formula & symmetry & system & method & remark & result & observed \\
\hline
YScN₂ & P4/mmm, no. 123 & (110) face, t_film = 4.7 Å & PBEsol & - & ionization potential 2.8 eV & - \\
chalcopyrite CuGaSe₂ & - & - & HSE06 & - & calculated minimum direct energy gap 1.117 eV & band gap = 1.68 eV (chalcopyrite) \\
HfSeTe & - & bromine incorporated on the tellurium sublattice (Br_Te) in a sheet, 1 of 12 replaced & PBEsol & - & unit cell dimension a 3.783 Å; distance between the outermost atomic planes 3.403 Å; average nearest-neighbor distance at the 3-coordinate dopant site 2.786 Å; per-atom area change ΔA/A_0 -0.659 % & - \\
Mg₂Zn₂SnSiO₈ & Imm2, no. 44 & - & PBEsol+D3(BJ) & doubtful & orientationally averaged effective hole mass (harmonic average) 1.339 mₑ & - \\
Mo₂S₃Se & P2₁/m, no. 11 & two-dimensional (2D) nanosheet, 2 ML & HSE06@PBE & - & calculated minimum direct energy gap 2.069 eV & - \\
Li3In & Fm-3m & - & SevenNet-l3i5 (machine-learned potential) & - & ΔH_f -0.3 eV per atom & - \\
Re2C & P63/mmc & (10-10) surface, 9.9 Å film & r²SCAN & - & surface energy γ 3.9 J/m^2 & - \\
Sn₃PtSe₈ & P3̄m1, no. 164 & neutral selenium monovacancy (V_Se) (site 4 of 4), 36-atom host supercell, chemical potentials taken from the elemental phases & PET-OMat-S (machine-learned potential) & doubtful: it includes the strain energy of another functional's geometry & formation energy E_f 0.9 eV & - \\